Simulation summary

formula, case, functional, remark, result
Ir(CH2CHCH2)3 adsorbed on Ir(211) precovered with 7.7 CO per nm², 1.82 nm² cell, optB88-vdW//rev-vdW-DF2, the same calculation in rev-vdW-DF2 missed its lab check on clean surfaces, adsorption energy E_ads (negative = bound) -2.59 eV; shift in adsorption energy vs. the clean surface (positive if weaker) 2.73 eV
H₂_ad on the Al₃Sc(111) facet terminated by both Al and Sc in the presence of 16.4 preadsorbed aluminum atoms per nm², in-plane cell area 1.16 nm², rev-vdW-DF2, this method missed its lab check on clean surfaces, adsorption energy E_ads (negative = bound) -0.06 eV
Al(CH3)2Cl adsorbed on Al/Ni-terminated NiAl(110) precovered with 3.2 PF3 per nm², 0.94 nm² cell, rev-vdW-DF2, this method missed its lab check on clean surfaces; it may split as it lands, adsorption energy E_ads (negative = bound) -0.81 eV; shift in adsorption energy vs. the clean surface (positive if weaker) 0.35 eV
Al(N(CH3)2)3 adsorbed on Al-terminated θ-CuAl2(001) precovered with 8.2 Cl per nm², in-plane cell area 1.83 nm², optB88-vdW//rev-vdW-DF2, the same calculation in rev-vdW-DF2 missed its lab check on clean surfaces; the surface itself rearranges, adsorption energy E_ads (negative = bound) -0.96 eV
MoOCl adsorbed on Si-terminated Mo₃Si(110) precovered with 11.8 O per nm², in-plane cell area 1.35 nm², RPBE//rev-vdW-DF2, "the same calculation in rev-vdW-DF2 missed its lab check on clean surfaces; the surface itself rearranges; the layer rearranges into a higher form than its reference, and a lower one may exist; the layer has a lower arrangement that the search missed", adsorption energy E_ads (negative = bound) -3.37 eV; shift in adsorption energy vs. the clean surface (positive if weaker) 0.56 eV
"W(CH₃)₆ on tetragonal WSi₂(112), Si-terminated, precovered with CH₃ (4.8 nm⁻²)", in-plane cell area 1.24 nm², RPBE//rev-vdW-DF2, the same calculation in rev-vdW-DF2 missed its lab check on clean surfaces, adsorption energy E_ads (negative = bound) 0.16 eV; shift in adsorption energy vs. the clean surface (positive if weaker) -0.21 eV
H2 adsorbed on Si-terminated PtSi(011) (axes b < a < c) precovered with 5.1 CH3 per nm², 1.58 nm² cell, rev-vdW-DF2, this method missed its lab check on clean surfaces, adsorption energy E_ads (negative = bound) -0.05 eV
MoOCl₄ on clean Ge(100)-p(2×2) with buckled dimers, "molecular adsorption, coverage 0.78 nm⁻²", RPBE-D3//r2SCAN+rVV10, "the same calculation in r2SCAN+rVV10 missed its lab check; at best metastable, as a reacted form is lower in r2SCAN+rVV10", adsorption energy (negative if bound) -2.08 eV